First-principles data

Compound; Space group; System; Theory; Result
intermetallic LiAuCuAl; F-43m, no. 216; -; DFT-PBEsol; ΔE_f -0.32 eV per atom
Sc5In2N7; I4/mmm; +0.75% uniaxial strain along [001]; DFT-PBE; mean lateral strain ε_lat -0.186 %
Bi2ClDyO4; P4/mmm, no. 123; -; DFT-PBE; calculated energy band gap 0.16 eV
hcp Re; -; -; DFT-PBEsol; "average DOS within approximately ±0.2 eV of the Fermi level 0.847 states/eV per atom; avg. Fermi velocity v_F 5.542 10⁵ m/s; polarization-averaged intraband plasma energy 7.741 eV; ab-plane unscreened plasma frequency 7.123 eV; intraband plasma frequency ω_p (E ∥ c) 8.849 eV; direction-averaged resistivity scaling figure of merit (ρ_0λ) 5.833 10⁻¹⁶ Ω m²"